Calculated properties

Al$_{2}$Au$_{4}$YMg (R$\bar{3}$m, #166), neutral missing Au atom (v$_{\mathrm{Au}}$) (14-fold site), 32-atom cell, from the pure elements by AM05 (remark: doubtful: it includes the strain energy of another functional's geometry) => E$_{form}$ 1.34 eV
In$_{2}$MgGeO$_{6}$ (R3, #146), neutral missing O atom (v$_{\mathrm{O}}$) (site 1 of 2), 40-atom cell, from the pure elements by DFT-r2SCAN => E$_{form}$ 4.79 eV